DFT results

r²SCAN+rVV10 predicts that hydroxylated low-quartz SiO2(0001) with 9.7 × 10^14 cm⁻² geminal silanols, after adsorbing 5.6 × 10^14 cm⁻² HCl (1.44 nm² cell) has a mean Bader charge before the modification, lifted surface O bonded to 2 H of the added atoms of -1.47 e and an average Bader atomic charge after the modification, for lifted surface O bonded to 2 of the added H of -1.20 e.
rev-vdW-DF2 predicts that adsorbed cyclo[C(C(C)(CH3))CCC(CH2)CHCH] on the Ru(0001) surface has a total net Bader charge summed over the adsorbate atoms of -1.13 e, an adsorbate-induced work function change, one adsorbate per 1.59 nm² of -0.60 eV and a maximum harmonic vibrational wavenumber of the adsorbate of 3083 cm-1.
PBEsol on HSE06 geometries gives the O self-interstitial (O_i) in IGZO (No. 10) (Ga and Zn ordered in rows, charge -1, spin 1/2, about Cs symmetry, nucleus: Zn with 5 O at 1.96 to 2.15 Å, 1.96 Å from the atom with the most spin, mean of 2 alike) (remark: this charge is never the stable one; the state is in doubt) a C_Q(⁶⁷Zn) of -17.2 MHz and a net spin within the atom's Voronoi cell of 0.001 electrons.
transition-state theory on rev-vdW-DF2//r²SCAN+rVV10 gives the reaction N-H* + SiH3(NSi2H6) → N-SiH2(NSi2H6)* + H2 on amorphous Si3N4 with surface densities of 4.3 NH2 and 4.3 NH per nm² (1.16 nm² cell, gas at 10 Pa) (remark: this method missed its lab check on sticking probabilities; a lower path may exist; an unconfirmed saddle; its edge-sharing tetrahedra may be unusually reactive; one patch of a glass that a learned potential made; the slab has a lower form; with estimated vibrations) a log10 of the net turnover frequency in s⁻¹ at 150 °C, neglecting competing reactions of -5.5, a log10 of the net turnover frequency in s⁻¹ at 250 °C, neglecting competing reactions of -4.7, a log10 of the net turnover frequency in s⁻¹ at 350 °C, neglecting competing reactions of -4.1 and a log10 of the net turnover frequency in s⁻¹ at 450 °C, neglecting competing reactions of -3.7.
RPBE gives Sn at the Σ5 (001) twist GB in bcc Mo (one solute atom per 0.99 nm²) (remark: only its sign in r2SCAN was checked against measurements) a Rice-Wang change in cleavage work per impurity atom (negative when embrittling), impurity at its minimum-energy site on either cleaved surface of -1.90 eV.
HISS gives Ga on N's site in wurtzite GaN (P63mc) (net spin 3 μB at charge +1 and 2 μB at charge 0) a ΔQ (+1/0) of 1.70 amu^½ Å and a largest atom displacement on changing charge state, +1/0 of 0.10 Å.
LC-ωPBE-D3(BJ)/SMD//B3LYP-D4 predicts that the aqueous cleavage of the Si-C bond of Si(OH)3-C≡CH (a cluster model of a low-k film, as made or after a plasma) by water (3 further explicit waters, in pure water, associative path) (remark: this method missed its lab check) has a free energy of activation ΔG_act (25 °C, max. rise from reactants or any prior minimum) of 110.2 kJ/mol and a log10 of the Eyring rate constant per bond (s⁻¹) in pure water at 25 °C of -6.5.
r2SCAN gives the Σ7 (321)[-111] symmetric tilt grain boundary in fcc Rh a minimum Rh–Rh separation of 2.48 Å.
ωB97M-V//ωB97X-D3(BJ) gives the gas-phase dissociative ionization e⁻ + SF6 → SF5 + F⁺ + 2 e⁻ (remark: not checked against measurements) a thermochemical threshold at 0 K of 21.80 eV.
r²SCAN+rVV10 gives the reaction HfCl4 → HfCl3* + Cl* at a full inhibitor layer of butylphosphonic acid (bound by BuPO3H2 + OH* → PC4H10O3* + H2O; 3.3 per nm²) on amorphous HfO2 with 6.7 OH per nm² (1.19 nm² cell) (remark: not checked against measurements; one patch of a glass that a learned potential made) a reaction energy from the separated reactants to the adsorbed products of -1.30 eV.
r2SCAN predicts that an In dopant on a Ti site (InTi) in B1 titanium carbide (remark: not checked against measurements) has a defect relaxation volume of 7.4 Å³, a dE_f/dε for biaxial strain in the (001) plane, tension positive of -183 meV/% and a strain derivative of the defect formation energy under uniaxial tension along [100] of -73 meV/%.
HSE06-D3(BJ)//r²SCAN+rVV10 predicts that the reaction AlCl3(CO)2* + 3 H* (on O) → Al vacancy holding 3 H + AlCl3(CO)2(g) at a top Al atom (originally bonded to 3 O) on Al2O3(0001) (α phase, bare surface) (1.37 nm² cell) (remark: not checked against measurements; a state may be metastable; the last uptake includes an O atom's return to its site) has an etch product desorption energy of 2.61 eV.
RPBE//r²SCAN+rVV10 gives the reaction SiCl2* → SiCl* + Cl* (decomposition of an adsorbed fragment; the group's Cl moves to a surface Si atom that is two bonds from its site) bridging the two atoms of one dimer (Si and Si) on Si(001)-(2×1) with no spectator adsorbates around the reaction site (2.36 nm² cell) (remark: not checked against measurements; a state with two lone dangling bonds may have a lower, spin-polarized form) a reaction energy, E(products) − E(reactants) of 0.08 eV.
PBEsol predicts that wurtzite Al0.67Sc0.33N with 8.33% Gd on the cation sublattice (stress-free, one quasi-random Al28Sc16Gd4N48 cell) has a low-frequency dielectric constant for E ⊥ c, clamped cell of 10.80 and an ε_33^S (static) of 14.98.
LAK on r²SCAN geometries predicts that an O atom (bonded to 1 In, 2 Ga and 1 Zn at 1.87 to 2.63 Å) in amorphous In-Ga-Zn-O (In:Ga:Zn = 3:1:2) (defect-free, quenched sample 4) (remark: such values missed their lab check; a learned potential made the glass) has a ¹⁷O quadrupolar coupling constant C_Q of 4.05 MHz.
binary-encounter-Bethe (BEB) theory on Hartree-Fock orbitals with an ωB97M-V threshold gives gaseous AsO(OH)2 (name: dihydroxooxoarsenic) (remark: not checked against measurements; its ionization threshold is unsure) a total electron-impact ionization cross section Q_ion(100 eV) of 7.39 Å², a total electron-impact ionization cross section Q_ion(200 eV) of 6.32 Å², a total electron-impact ionization cross section Q_ion(500 eV) of 3.93 Å² and a total electron-impact ionization cross section Q_ion(1000 eV) of 2.44 Å².
r²SCAN+rVV10 with PBEsol's Born charges and ε∞ gives Sc-doped rutile TiO2 with 2 Sc replacing Ti and 1 O vacancy per 8 formula units (lowest arrangement found, stress-free, space group Imm2, the ideal rutile cell's axes a ≤ b, single domain at 0 K and fixed strain) (remark: this method missed its lab check; undoped rutile TiO2 comes out much too soft) a c-axis relative permittivity between −1 and +1 MV/cm of 39.2, an induced polarization along c at 1 MV/cm of 3.38 μC/cm² and a c-axis energy storage density (ESD) at 1 MV/cm of 1.69 J/cm³.
LAK on r²SCAN geometries predicts that a Ga atom (bonded to 5 O; 3.26 Å from the defect) at interstitial H (charge +1; as a hydroxyl; nearest metals Zn at 2.4 Å, Ga at 2.5 Å, In at 2.6 Å, In at 2.9 Å and Ga at 3.0 Å) in amorphous In-Ga-Zn-O (In:Ga:Zn = 3:2:1) (remark: such values missed their lab check; a learned potential made the glass) has a ⁷¹Ga quadrupole coupling C_Q (eQV_zz/h) of -8.6 MHz.
r²SCAN+rVV10//rev-vdW-DF2 gives the reaction Ru(chd)(CO)* → Ru(chd)* + CO* on Al-terminated RuAl(100) (chd: 1,3-cyclohexadiene) (remark: the same calculation in rev-vdW-DF2 missed its lab check; the saddle has no imaginary mode on a rigid slab) an activation energy from the adsorbed reactant of 1.76 eV.
r²SCAN+rVV10 predicts that single niobium adatom on suspended monolayer GaSe without defects (remark: not checked against measurements; the top is a crossing of two electronic states; the highest hop lies on one face, not in the crossing) has an out-of-plane migration barrier through the layer, starting at the deepest site of 2.41 eV.
r2SCAN gives Zn migration by the vacancy mechanism in HfN (Fm-3m) (on N's site, paired with a vacancy of N) (remark: this method missed its lab check) a Q at fixed vacancy concentration of 3.25 eV.